| Compound | Space group | Case | Functional | Remark | Result |
|---|---|---|---|---|---|
| Ag2CeN2 | P-3m1 | +1.2% biaxial strain in the (0001) plane | PBEsol | - | average DOS within approximately ±0.2 eV of the Fermi level 0.133 states/eV per atom; E_strain 2.092 meV/atom; avg. in-plane stress (+ = tension) 2.101 GPa |
| Mo-Cr-Al-Ga compound MoCr5AlGa | Pmm2 | - | LDA | - | average DOS within approximately ±0.2 eV of the Fermi level 0.677 states/eV per atom |
| Fe-Co-Pt-Ni compound Fe2CoPt2Ni | P4mm | - | PBEsol | - | average DOS within approximately ±0.2 eV of the Fermi level 1.007 states/eV per atom; spin polarization near EF -64.06 %; Voigt–Reuss–Hill shear modulus 110.3 GPa; Young's modulus E in the Hill approximation 285.5 GPa; single-crystal elastic constant C11 441.6 GPa; single-crystal elastic constant C12 94.05 GPa |
| CeRhIn | P-62m | -0.75% biaxial strain in the (0001) plane | r²SCAN | - | average DOS within approximately ±0.2 eV of the Fermi level 1.353 states/eV per atom; E_strain 1.132 meV/atom; avg. in-plane stress (+ = tension) -0.774 GPa |
| Nb4B2SnSe | P-6m2 | - | optB86b-vdW | - | average DOS within approximately ±0.2 eV of the Fermi level 0.388 states/eV per atom |
| Sc-Ag-Zn compound Sc2AgZn | Pmma | biaxial ε∥ = +1%, (001) plane | r²SCAN | - | average DOS within approximately ±0.2 eV of the Fermi level 0.725 states/eV per atom; E_strain 1.927 meV/atom; avg. in-plane stress (+ = tension) 1.583 GPa |
| Ni-Ta-Al compound Ni2TaAl | P4/mmm | - | r²SCAN | - | average DOS within approximately ±0.2 eV of the Fermi level 0.647 states/eV per atom; mean carrier speed at the Fermi energy 4.696 10⁵ m/s; Voigt–Reuss–Hill shear modulus 83.93 GPa; Young's modulus E in the Hill approximation 220.9 GPa; single-crystal elastic constant C11 263.5 GPa; single-crystal elastic constant C12 174.2 GPa |
| Ba-Pt-Pd-Pb compound Ba2PtPdPb4 | Amm2 | - | MS1 | - | average DOS within approximately ±0.2 eV of the Fermi level 0.365 states/eV per atom |
| Sc2YAlN4 (scandium yttrium aluminum nitride) | P4mm | in the Sc2InAlN4 lattice | PBEsol | - | average DOS within approximately ±0.2 eV of the Fermi level 0.023 states/eV per atom |
| Pt3Ni2GeSi4 | Amm2 | - | PBEsol | - | average DOS within approximately ±0.2 eV of the Fermi level 0.436 states/eV per atom |
| Fe-Al-Pb compound FeAlPb | I4mm | - | PBEsol | doubtful: two programs disagree under PBEsol | average DOS within approximately ±0.2 eV of the Fermi level 1.000 states/eV per atom; mean carrier speed at the Fermi energy 2.521 10⁵ m/s; spin polarization near EF -32.90 %; Voigt–Reuss–Hill shear modulus 21.45 GPa; Young's modulus E in the Hill approximation 53.03 GPa; single-crystal elastic constant C11 88.01 GPa |
| Nb-Ni compound Nb5Ni2 | I4/mmm | in the Nb5Pd2 lattice | HSE06 | - | average DOS within approximately ±0.2 eV of the Fermi level 0.869 states/eV per atom |
| TaW4Cr4 | I4/mmm | at 9 GPa | r²SCAN | - | average DOS within approximately ±0.2 eV of the Fermi level 0.492 states/eV per atom |
| Pd2Te3 (palladium telluride) | R-3m | - | rVV10 | - | average DOS within approximately ±0.2 eV of the Fermi level 0.564 states/eV per atom; Voigt–Reuss–Hill shear modulus 21.06 GPa; Young's modulus E in the Hill approximation 56.97 GPa; single-crystal elastic constant C11 95.84 GPa; single-crystal elastic constant C12 52.23 GPa; single-crystal elastic constant C13 53.71 GPa |
| Ta-Ir-Rh-Co compound Ta4IrRhCo2 | Amm2 | in the Zr4IrRhCo2 lattice | PBEsol | - | average DOS within approximately ±0.2 eV of the Fermi level 0.977 states/eV per atom; spin polarization near EF -2.78 %; max. atomic spin moment ms 1.226 Bohr magnetons |
| La-Zn-Ga-Al compound LaZn2GaAl | Imm2 | - | v2-sregTM | - | average DOS within approximately ±0.2 eV of the Fermi level 0.293 states/eV per atom |
| Mn-Pt-Au compound Mn2Pt3Au3 | Pmmm | - | r²SCAN | - | average DOS within approximately ±0.2 eV of the Fermi level 0.244 states/eV per atom; spin polarization near EF 46.58 %; Voigt–Reuss–Hill shear modulus 64.25 GPa; Young's modulus E in the Hill approximation 172.6 GPa; max. atomic spin moment ms 4.324 Bohr magnetons; Poisson's ratio νH in the Hill approximation 0.343 |
| Ca-Cu-In-Sn compound CaCu4In2Sn | R-3m | - | BLYP | - | average DOS within approximately ±0.2 eV of the Fermi level 0.397 states/eV per atom |
| Pd5CuCd4 | P4/mmm | +4.5% uniaxial strain along [110], other dimensions held | r²SCAN | - | average DOS within approximately ±0.2 eV of the Fermi level 0.287 states/eV per atom; E_strain 18.51 meV/atom; stress along the uniaxial loading direction (positive for tension) 7.741 GPa |
| CuSb (copper antimonide) | P21/m | - | AM05 | - | average DOS within approximately ±0.2 eV of the Fermi level 0.416 states/eV per atom; mean carrier speed at the Fermi energy 9.480 10⁵ m/s |
| Hf3GeN | Cmcm | +1.6% (100) biaxial strain, out-of-plane dimension fixed | r²SCAN | - | average DOS within approximately ±0.2 eV of the Fermi level 0.379 states/eV per atom; E_strain 9.972 meV/atom; avg. in-plane stress (+ = tension) 6.239 GPa |
| Ba-Zn-Bi compound BaZn2Bi2 | I4/mmm | +0.5% uniaxial strain parallel to [110] | BEEF-vdW | - | average DOS within approximately ±0.2 eV of the Fermi level 0.275 states/eV per atom |
| NiAgCu6 | P2/m | at 2.5 GPa | LDA | - | average DOS within approximately ±0.2 eV of the Fermi level 0.355 states/eV per atom |
| CuO (copper oxide) | C2/m | - | r²SCAN | - | average DOS within approximately ±0.2 eV of the Fermi level 0.493 states/eV per atom; mean carrier speed at the Fermi energy 2.490 10⁵ m/s |
| Ag-Cu-Ru compound Ag3CuRu2 | Amm2 | biaxial ε∥ = +0.75%, (001) plane | PBEsol | - | average DOS within approximately ±0.2 eV of the Fermi level 1.158 states/eV per atom; max. atomic spin moment ms 0.000 Bohr magnetons; E_strain 1.331 meV/atom; avg. in-plane stress (+ = tension) 2.056 GPa |
| Ni3Se4 (nickel selenide) | R-3m | - | rev-vdW-DF2 | - | average DOS within approximately ±0.2 eV of the Fermi level 0.437 states/eV per atom |
| BaCaMn4Sb4 (barium calcium manganese antimonide) | Pm | - | PBEsol | - | average DOS within approximately ±0.2 eV of the Fermi level 0.815 states/eV per atom; spin polarization near EF -18.86 %; max. atomic spin moment ms 2.749 Bohr magnetons |
| Y-Sc-Ti-Co compound YScTi4Co2 | Pm | under 5 GPa pressure | r²SCAN | doubtful: the average over energy may be far from the value at the Fermi level itself, and can even change the other way | average DOS within approximately ±0.2 eV of the Fermi level 1.162 states/eV per atom |
| Au-In compound AuIn2 | Fm-3m | +0.75% uniaxial strain parallel to [111] | LDA | - | average DOS within approximately ±0.2 eV of the Fermi level 0.344 states/eV per atom; mean carrier speed at the Fermi energy 11.63 10⁵ m/s |
| Ag-Co-Ni compound AgCo4Ni3 | C2/m | - | PBEsol | - | average DOS within approximately ±0.2 eV of the Fermi level 1.157 states/eV per atom; spin polarization near EF -73.75 %; max. atomic spin moment ms 1.670 Bohr magnetons |
| UAgAl | P63/mmc | - | PBEsol+SOC | - | average DOS within approximately ±0.2 eV of the Fermi level 1.558 states/eV per atom; max. atomic spin moment ms 2.245 Bohr magnetons; maximum absolute m_orb over all atomic sites 1.090 Bohr magnetons |
| Ag4Au5Mn | P2/m | - | BEEF-vdW | not the ground state | average DOS within approximately ±0.2 eV of the Fermi level 0.325 states/eV per atom; spin polarization near EF -22.93 %; max. atomic spin moment ms 3.997 Bohr magnetons |